{"formula": "Ge2Si5C5", "sg": "Cm", "case": "at 8 GPa", "xc": "r²SCAN", "remark": "doubtful: the cells may differ in a second way, such as a distortion that only some of them made, so their differences needn't come from the stated change", "D(E) averaged from about 0.4 eV below to about 0.4 eV above E_F [states/eV per atom]": 0.237}
{"formula": "ordered TiSi0.75Ge0.25", "sg": "P2/m", "case": "uniaxial [100] strain of +0.75%", "xc": "PBE", "maximum first-shell Si–neighbour separation r_max [Å]": 3.068, "avg. transverse strain ε_T [%]": -0.195}
{"formula": "LaAlO3 (lanthanum aluminate)", "sg": "P3m1", "experiment": "LaAlO3 (perovskite, R-3c): formation enthalpy = -1801.6 kJ/mol (298 K)", "xc": "r²SCAN", "remark": "doubtful: it includes the strain energy of another functional's geometry", "ΔE_f [eV per atom]": -2.95}
{"formula": "KNaBi2Hf4O12", "sg": "Pmm2", "case": "-1% biaxial strain in the (100) plane", "xc": "PBEsol", "maximum first-shell O–neighbour separation r_max [Å]": 2.190, "strain perpendicular to the (100) plane [%]": 0.806}
{"formula": "La2Sb", "sg": "I4/mmm", "xc": "PBEsol", "D(E) averaged from about 0.2 eV below to about 0.2 eV above E_F [states/eV per atom]": 1.332}
{"formula": "Ge2Sb2Se2Te3", "sg": "Cm", "case": "(001) in-plane biaxial strain of +4.5%", "xc": "MACE-MPA-0 (machine-learned potential)", "elastic strain energy [meV per atom]": 24.68, "mean in-plane stress (negative in compression) [GPa]": 2.582}
{"formula": "LaYO3 (lanthanum yttrium oxide)", "sg": "P-3m1", "xc": "r²SCAN", "remark": "without LO-TO splitting", "highest phonon wavenumber at q = 0 (without LO–TO splitting) [1/cm]": 551}
{"formula": "intermetallic TiTaMo4", "sg": "P2/m", "case": "(001) in-plane biaxial strain of +1.5%", "xc": "LAK", "D(E) averaged from about 0.2 eV below to about 0.2 eV above E_F [states/eV per atom]": 0.783}